First-principles data

r2SCAN meta-GGA predicts that ordered Rb<sub>0.5</sub>K<sub>0.5</sub>NbO<sub>3</sub> (#38) ((2+2) SL) has a calculated band gap of 2.6 eV.

HSE06 hybrid DFT predicts that LaCo2BC (I4mm) has a calculated band gap of 0.0 eV.

r2SCAN+rVV10 predicts that a two-dimensional structure of iron dichloride (two monolayers in the same orientation, chlorine above chlorine) has a calculated band gap of 0.0 eV.

GGA-PBEsol predicts that W3Au (Pm-3n) has a calculated band gap of 0.0 eV.

GGA-PBEsol predicts that CuIrTi<sub>2</sub>Zr<sub>2</sub> (#25) ((2+2) SL) has a calculated band gap of 0.0 eV.

r2SCAN0 predicts that PbFCl-type NdSF has a calculated band gap of 3.0 eV. As measured, NdSF (P4/nmm) has an optical gap of 2.6 eV (tetragonal, PbFCl type, diffuse reflectance).

GGA-PBEsol predicts that Al<sub>4</sub>RuOs (#14) ((2+2) SL) has a calculated band gap of 0.0 eV.

r2SCAN meta-GGA predicts that ordered Al<sub>0.5</sub>Ga<sub>0.5</sub>N (#156) ((3+3) SL) has a calculated band gap of 2.9 eV.

HSE06+D3(BJ) gives TaNbPt2Se6Te2 (P3m1) (1 + 1 superlattice) a calculated band gap of 0.0 eV.

HSEsol gives YSeS (#59) ((2+2) SL) a calculated band gap of 1.3 eV.

DFT-LDA gives Ga<sub>2</sub>ZnSe<sub>2</sub>S<sub>2</sub> (#35) ((1+1) SL) a calculated band gap of 1.1 eV.

B3LYP predicts that CuBSeS (#81) ((2+2) SL) has a calculated band gap of 3.1 eV.

r2SCAN meta-GGA predicts that ordered Zn<sub>0.5</sub>Hg<sub>0.5</sub>AsP (#17) ((2+2) SL) has a calculated band gap of 0.0 eV.

r2SCAN+D3(BJ) predicts that W2HfVS8 (Pma2) (2 + 2 superlattice) has a calculated band gap of 0.0 eV.

r2SCAN meta-GGA gives Li<sub>2</sub>SiTe<sub>3</sub> (#44) a calculated band gap of 0.4 eV.

HSE06 hybrid DFT gives WCrZn<sub>2</sub>N<sub>4</sub> (#156) ((1+1) SL) a calculated band gap of 0.0 eV.

BEEF-vdW gives NiPt<sub>2</sub>PdSiGe (#156) ((3+3) SL) a calculated band gap of 0.0 eV.

r2SCAN meta-GGA predicts that Pt5Pb (Cmmm) has a calculated band gap of 0.0 eV.

rSCAN predicts that RuPdBaGe<sub>2</sub> (#119) has a calculated band gap of 0.0 eV.

HSEsol gives MnFeNi4GaSi (P4mm) (2 + 2 superlattice) a calculated band gap of 0.0 eV.

BEEF-vdW gives NiAu<sub>2</sub>Li<sub>2</sub> (#59) ((2+2) SL) a calculated band gap of 0.0 eV.

r2SCAN0 predicts that ZrRb<sub>2</sub>I<sub>3</sub>Br<sub>3</sub> (#166) ((2+2) SL) has a calculated band gap of 3.9 eV.

HSE06 hybrid DFT predicts that Cs2AgCuTe2 (P-6m2) has a calculated band gap of 1.3 eV.

HSE06 hybrid DFT predicts that ordered Ba<sub>2</sub>Zn<sub>0.5</sub>Cd<sub>0.5</sub> (#123) ((1+1) SL) has a calculated band gap of 0.0 eV.